First-principles data

Compound & Case & Theory & Remark & Smallest-magnitude principal value of the ⁷³Ge hyperfine tensor [MHz] & ⁷³Ge principal hyperfine coupling constant of intermediate magnitude [MHz] & Germanium-73 hyperfine interaction along the principal axis of strongest coupling [MHz] \\
\hline
Ge (germanium) & Fe at an interstitial site, at the measured lattice, charge +1, spin 3/2, about C3v symmetry, nucleus: Ge with 4 Ge at 2.44 to 2.45 Å, 4.75 Å from the atom with the most spin, mean of 3 alike & HSE06 & the isotropic part lacks core polarization & -1.32 & -1.33 & -1.73 \\
hexagonal lanthanum sesquioxide & missing O atom next to a substitutional Ge impurity at the La site, charge 0, spin 1/2, on the O site with 4 La at a mean 2.39 Å, about Cs symmetry, nucleus: Ge with 2 O at 1.91 Å, part of the defect and with the most spin & HSE06 & this charge is never the stable one; the isotropic part lacks core polarization & 23.8 & 26.3 & -48.4 \\